Calculations on PdCoTe$_{4}$ (space group P2/m) (-1.6% (001) biaxial strain) with LDA yield a longest distance from Co to its first shell of neighbours of 2.509 Å and a strain normal to the (001) plane of 1.236 %.
With PBE, we obtain for NiPtCoFe (space group Pmmm) (+1% (001) biaxial strain) a longest distance from Co to its first shell of neighbours of 2.621 Å and a strain normal to the (001) plane of -0.967 %.
Calculations on CaMgCo2Al8 (space group Cmmm) (-1% biaxial strain in the (001) plane) with PBE yield a longest distance from Co to its first shell of neighbours of 2.543 Å and a strain normal to the (001) plane of 0.935 %.
Calculations on Co$_{2}$RhFe$_{3}$ (space group Pmma) (uniaxial strain ∥ [001]: +1.6%) with PBE yield a longest distance from Co to its first shell of neighbours of 2.995 Å and a mean transverse strain of -0.634 %.
Calculations on MnFe2CoNi2 (space group P2/m) (-0.8% uniaxial strain along [010]) with PBE yield a longest distance from Co to its first shell of neighbours of 2.960 Å and a mean transverse strain of 0.300 %.
Calculations on Al$_{3}$CuNiCo (space group Cmcm) (P = 3 GPa) with r2SCAN yield a longest distance from Co to its first shell of neighbours of 2.924 Å and a change in volume of -1.796 %.
With PBEsol, we obtain for Co$_{11}$Rh (space group Pmm2) (P = 10 GPa) a longest distance from Co to its first shell of neighbours of 2.492 Å and a change in volume of -3.780 %.
With PBE, we obtain for Ni$_{2}$CoB$_{3}$ (space group Amm2) (+3% (001) biaxial strain) a longest distance from Co to its first shell of neighbours of 2.222 Å and a strain normal to the (001) plane of -2.116 %.
With PBE, we obtain for CoSc$_{3}$C$_{4}$ (space group Immm) (-2% (001) biaxial strain) a longest distance from Co to its first shell of neighbours of 2.049 Å and a strain normal to the (001) plane of 1.130 %.
Calculations on Ni$_{3}$CoSi$_{4}$ (space group Pm) (uniaxial strain ∥ [010]: +1%) with PBE yield a longest distance from Co to its first shell of neighbours of 2.356 Å and a mean transverse strain of -0.450 %.
With PBEsol, we obtain for Cu$_{2}$Co$_{3}$ (space group C2/m) (+0.8% (100) biaxial strain) a longest distance from Co to its first shell of neighbours of 2.585 Å and a strain normal to the (100) plane of -0.984 %.
With PBE, we obtain for Fe3CoB4 (space group Pm) (+1.5% uniaxial strain along [010]) a longest distance from Co to its first shell of neighbours of 2.140 Å and a mean transverse strain of -0.552 %.
Calculations on NiCo$_{3}$Si$_{8}$ (space group C2/m) (+1.5% (100) biaxial strain) with PBEsol yield a longest distance from Co to its first shell of neighbours of 2.328 Å and a strain normal to the (100) plane of -0.985 %.
With PBE, we obtain for Ni$_{8}$CoFe$_{2}$Mn (space group Pmm2) (uniaxial strain ∥ [010]: -2.4%) a longest distance from Co to its first shell of neighbours of 2.560 Å and a mean transverse strain of 0.905 %.
Calculations on Co$_{2}$SrO$_{3}$ (space group Cmmm) with PBE yield a longest distance from Co to its first shell of neighbours of 1.921 Å.
With PBEsol, we obtain for Cu$_{3}$Pt$_{3}$Co (space group Imm2) (+1.5% (001) biaxial strain) a longest distance from Co to its first shell of neighbours of 2.704 Å and a strain normal to the (001) plane of -1.606 %.